Simulation summary

r2SCAN run on Ti3Co5 (Cmmm), (111) surface finished: WF = 4.25 eV